Simulation summary

BaLaReN4 (barium lanthanum rhenium nitride) (space group P21/m) by DFT (r2SCAN) => EFG tensor eigenvalue Vzz for Ba -7.82 ×10²¹ V/m², η of the EFG at Ba 0.12, absolute value of the nuclear quadrupole coupling constant of barium 44.6 MHz, highest Ba NQR frequency 22.4 MHz, EFG tensor eigenvalue Vzz for La 11.5 ×10²¹ V/m², η of the EFG at La 0.66
C12H9BBr6MoN4O2 (space group P-1) by r2SCAN+rVV10 => EFG tensor eigenvalue Vzz for Mo -10.8 ×10²¹ V/m², η of the EFG at Mo 0.27, absolute value of the nuclear quadrupole coupling constant of molybdenum 5.74 MHz, highest Mo NQR frequency 1.70 MHz, EFG tensor eigenvalue Vzz for B -1.69 ×10²¹ V/m², η of the EFG at B 0.50